Pb2AlBiO6 in Fm-3m, #225, at a pressure of 6 GPa; r2SCAN; lattice constant a: 7.907 Å; density: 10.03 g/cm³; mean distance to the nearest neighbour: 2.088 Å; mean distance from the Pb site to its 12 nearest neighbours: 2.797 Å
Na2BaNBr in P4/mmm, #123, +1% (110) biaxial strain; PBEsol; lattice constant a: 4.799 Å; lattice constant c: 5.442 Å; density: 3.673 g/cm³; mean distance to the nearest neighbour: 2.658 Å; shortest distance from Ba to its first shell of neighbours: 2.721 Å; longest distance from Ba to its first shell of neighbours: 2.721 Å
Pt3NiGe2Si2 in Pm, #6; PBE; lattice constant a: 5.660 Å; lattice constant b: 3.594 Å; lattice constant c: 6.043 Å; density: 11.42 g/cm³; mean distance to the nearest neighbour: 2.437 Å; β of the conventional cell: 90.38 °
AuCuSn8 in C222, #21, ε_[010] = +0.5%, uniaxial; PBE (remark: doubtful: the k-mesh, or the interpolation on it, may be too coarse); lattice constant a: 6.636 Å; lattice constant c: 6.524 Å; density: 7.880 g/cm³; mean distance to the nearest neighbour: 2.823 Å; shortest distance from Sn to its first shell of neighbours: 2.805 Å; longest distance from Sn to its first shell of neighbours: 3.131 Å